Calculated properties

At the Boltzmann equation in r2SCAN+U+rVV10 level, Cu(IO3)2 (P21) (remark: without scattering by spins) shows a lattice thermal conductivity κ_l along the lowest-conductivity direction at room temperature, calculated using r²SCAN+U with a dispersion correction of 1.56 W/m·K, a r2SCAN+U+vdW anisotropy of κ_lat at room temperature (max/min over directions) of 1.75 and a r2SCAN+U+rVV10 mean lattice thermal conductivity κ_l at room temperature of 2.06 W/m·K.